| Formula | Case | Functional | Result |
|---|---|---|---|
| (Be, Ti) co-doped layered hexagonal GaN with 16.7% Be and 16.7% Ti on the cation sites, layers held flat | cell and ions relaxed to zero stress, single Ga$_{32}$Be$_8$Ti$_8$N$_{48}$ SQS cell | r2SCAN+rVV10 | mean atomic charge of Ga from Bader analysis 1.70 e; mean atomic charge of Be from Bader analysis 1.74 e; mean atomic charge of Ti from Bader analysis 2.05 e; mean atomic charge of N from Bader analysis -1.76 e |
| Pca2₁ Hf$_{0.5}$Zr$_{0.5}$O$_2$ with 12.5% Ga on cation sites, compensated by vacancies on 3.12% of O sites | on a (111) polar-phase template at 0% epitaxial strain, in its own energetically favored orientation, one Hf$_{14}$Zr$_{14}$Ga$_4$O$_{62}$ quasirandom configuration | r2SCAN+rVV10 | mean atomic charge of Ga from Bader analysis 2.00 e; mean atomic charge of Hf from Bader analysis 2.72 e; mean atomic charge of Zr from Bader analysis 2.68 e; mean atomic charge of O from Bader analysis -1.35 e |
| calcium- and tin-codoped wurtzite GaN, with 12.5% and 12.5% of cation sites occupied, respectively | cell and ions relaxed to zero stress, single Ga$_{36}$Ca$_6$Sn$_6$N$_{48}$ SQS cell | r2SCAN+rVV10 | mean atomic charge of Ga from Bader analysis 1.65 e |